Calculated properties

Formula & Space group & System & Theory & Remark & Conduction-band effective mass [m_e] & measured \\
\hline
Zr2SrPbO6 & No. 38 & - & PBEsol & doubtful & 0.92 & - \\
Al2GaInP4 & No. 160 & +0.75% uniaxial strain along [0001] & LDA & - & 0.33 & - \\
Bi4S3Te3 & - & sheet, +2.4% biaxial strain in its plane & PBE+D3(BJ) & - & 0.13 & - \\
Ti2ZrO6 & No. 5 & -0.75% biaxial strain in the (100) plane & LDA & - & 1.25 & - \\
β-Si3N4 & P63/m & -1.5% biaxial strain in the (10-10) plane & PBEsol & - & 0.68 & Si3N4 (amorphous): electron mass 0.5 m_e (film, approximate value) \\
GaInSeTe & No. 187 & - & r2SCAN+D3(BJ) & - & 0.12 & - \\
AlGa5N6 & No. 8 & - & PBE & - & 0.18 & - \\
AlGaInAs3 & No. 8 & +1% uniaxial strain along [001] & r2SCAN & - & 0.07 & - \\